DFT results

We ran r2SCAN on CdKS4SnTl [No. 23] and found that its conduction-band effective mass is 0.62 m0. We ran PBEsol+U on TlNiAlF6 [P312] (+3.6% biaxial strain in the (0001) plane, other dimensions held) and found that its conduction-band effective mass is 4.21 m0. When TeZn [No. 181] (-2% biaxial strain in the (10-10) plane) is calculated with SG4, the conduction-band effective mass is 0.06 m0. Experiment gives unstrained TeZn (phase not stated) an electron mass of 0.122 m_e (3.5 K, cyclotron resonance). We ran r2SCAN on S7O6F30 [R-3] and found that its conduction-band effective mass is 2.35 m0. When CuNCO [Cm] is calculated with HSE06, the conduction-band effective mass is 1.31 m0. When Mo3S6Se2W [No. 44] (at 1 GPa) is calculated with optB88-vdW, the conduction-band effective mass is 0.65 m0. When K2PbF2I4 [I4/mmm] is calculated with LDA, the conduction-band effective mass is 0.35 m0. When CaO (-3.6% biaxial strain in the (110) plane) is calculated with PBEsol, the conduction-band effective mass is 0.53 m0. As measured, unstrained CaO (phase not stated) has an electron mass of 0.68 m_e (700 to 800 K, polaron, Hall mobility). We ran TASK on Ag2Ba2O2S2Zn [No. 139] and found that its conduction-band effective mass is 0.27 m0. When Cl2Rb [No. 139] (-1.5% biaxial strain in the (110) plane) is calculated with HISS, the conduction-band effective mass is 1.36 m0. We ran r2SCAN on CdCsSb [No. 186] (remark: doubtful: the gap is so narrow that the bands may be inverted) and found that its conduction-band effective mass is 0.04 m0. We ran optB88-vdW on BaBiCsHg [No. 216] (on the lattice of RbBaHgBi) and found that its conduction-band effective mass is 0.15 m0. When GaS [No. 166] (at 4 GPa) is calculated with rev-vdW-DF2 (remark: doubtful), the conduction-band effective mass is 0.43 m0. When alpha-B [No. 166] (-0.8% uniaxial strain along [11-20]) is calculated with HSE06 (remark: doubtful: two programs disagree under PBEsol), the conduction-band effective mass is 1.18 m0. In experiments on unstrained B (β-rhombohedral, R-3m), the electron mass is 4.5 m_e. We ran SCAN+rVV10 on C5N4 [No. 161] (+4.5% shear strain between [1-100] and [11-20]) (remark: doubtful: the result may owe much to the strain of another method's geometry) and found that its conduction-band effective mass is 2.49 m0. We ran HLE17 on Ag3FO4S [No. 215] (-1.2% biaxial strain in the (001) plane) and found that its conduction-band effective mass is 0.51 m0.